[PBEsol + Landauer transport] fcc Ir Σ13(320)/[001] STGB (remark: the same calculation in r2SCAN missed its lab check): RA = 0.339 fΩ m², average reflection probability R = 41.1 %, ballistic Landauer conductance per unit area = 1.212 ×10¹⁵ S/m²
[PBEsol + Landauer transport] fcc silver(111) / fcc rhodium(111), listed from the bottom up, matched at 13:16 surface cells, strained by up to 1.4%, each crystal's close-packed rows turned from the last one's by 14° (remark: the same calculation in r2SCAN missed its lab check; an idealized interface): RA = 0.575 fΩ m², ⟨R⟩ for electrons impinging from the bottom Ag lead = 16.1 %, ⟨R⟩ for electrons impinging from the top Rh lead = 67.4 %, ballistic Landauer conductance per unit area = 0.7252 ×10¹⁵ S/m²
[LAK + Landauer transport] Σ3 (112)[1-10] symmetric tilt grain boundary in rock-salt TaC (remark: the same calculation in r2SCAN missed its lab check on pure metals' clean boundaries): RA = 1.53 fΩ m², average reflection probability R = 63.1 %, ballistic Landauer conductance per unit area = 0.4114 ×10¹⁵ S/m²
[PBEsol + Landauer transport] Cl-decorated interface (3.3 Cl/nm²) between two Si-terminated fluorite CoSi2(111) crystals, listed from the bottom up, close-packed rows parallel, the two leads aligned (remark: the same calculation in r2SCAN missed its lab check on sharp joins of pure metals; an idealized interface; a lower structure may exist): RA = 1.14 fΩ m², average reflection probability R = 48.8 %, ballistic Landauer conductance per unit area = 0.4282 ×10¹⁵ S/m²
[LAK + Landauer transport] Mo/H/Mo sandwich with bcc (110) leads and an H coverage of 3.6 atoms/nm², listed from the bottom up, close-packed rows parallel (remark: the same calculation in r2SCAN missed its lab check on sharp joins of pure metals; an idealized interface): RA = 0.120 fΩ m², average reflection probability R = 11.8 %, ballistic Landauer conductance per unit area = 0.9843 ×10¹⁵ S/m²
[PBEsol + Landauer transport] the asymmetric 43.2° grain boundary (5 -8 4)/(-10 -2 1) (Σ35) in fluorite PtAl2 (remark: the same calculation in r2SCAN missed its lab check on pure metals' clean boundaries; may depend on the cell's size): RA = 0.843 fΩ m², mean reflection coefficient for electrons arriving from the (5 -8 4) grain = 43.4 %, mean reflection coefficient for electrons arriving from the (-10 -2 1) grain = 44.1 %, ballistic Landauer conductance per unit area = 0.5187 ×10¹⁵ S/m²
[r2SCAN + Landauer transport] Si-terminated fluorite CoSi2(111) / 4 atomic planes of bcc W(110) / Si-terminated fluorite CoSi2(111) junction, listed from the bottom up, matched at 8:15:8 surface cells, strained by up to 3.4%, each crystal's close-packed rows turned from the last one's by 5° then 5°, the two leads aligned (remark: this method missed its lab check on sharp joins of pure metals; an idealized interface): RA = 3.26 fΩ m², average reflection probability R = 72.6 %, ballistic Landauer conductance per unit area = 0.2229 ×10¹⁵ S/m²
[PBEsol + Landauer transport] bcc Mo(110) / C2/m CuAl(010) junction, listed from the bottom up, matched at 19:2 surface cells, strained by up to 0.6%, each crystal's close-packed rows turned from the last one's by 2° (remark: the same calculation in r2SCAN missed its lab check on sharp joins of pure metals; an idealized interface): RA = 1.89 fΩ m², ⟨R⟩ for electrons impinging from the bottom Mo lead = 72.9 %, mean electron reflection probability, upper CuAl side = 49.4 %, ballistic Landauer conductance per unit area = 0.3235 ×10¹⁵ S/m²
[r2SCAN + Landauer transport] fcc Cu(111) / bcc Mo(110) junction, listed from the bottom up, matched at 11:9 surface cells, strained by up to 1%, each crystal's close-packed rows turned from the last one's by 5° (remark: this method missed its lab check; an idealized interface): RA = 1.41 fΩ m², ⟨R⟩ for electrons impinging from the bottom Cu lead = 60.6 %, ⟨R⟩ for electrons impinging from the top Mo lead = 63.1 %, ballistic Landauer conductance per unit area = 0.4374 ×10¹⁵ S/m²
[LAK + Landauer transport] Σ3 (111)[1-10] symmetric tilt grain boundary in CsCl-type NiAl (remark: the same calculation in r2SCAN missed its lab check on pure metals' clean boundaries): RA = 0.718 fΩ m², average reflection probability R = 43.6 %, ballistic Landauer conductance per unit area = 0.6073 ×10¹⁵ S/m²
[LAK + Landauer transport] melt-quenched Ta2ON film of about 10 Å thickness between two fcc Cu(111) crystals, the lowest in energy of 3 small samples, listed from the bottom up, close-packed rows parallel, the two leads twinned (remark: the same calculation in r2SCAN missed its lab check on sharp joins of pure metals; a learned potential made the glass): RA = 4.93 fΩ m², average reflection probability R = 84.6 %, ballistic Landauer conductance per unit area = 0.1715 ×10¹⁵ S/m²
[r2SCAN + Landauer transport] fcc silver(111) / fcc copper(111), listed from the bottom up, matched at 3:4 surface cells, strained by up to 0.3%, each crystal's close-packed rows turned from the last one's by 30° (remark: this method missed its lab check; an idealized interface): RA = 0.248 fΩ m², ⟨R⟩ for electrons impinging from the bottom Ag lead = 9.59 %, ⟨R⟩ for electrons impinging from the top Cu lead = 29.4 %, ballistic Landauer conductance per unit area = 0.7842 ×10¹⁵ S/m²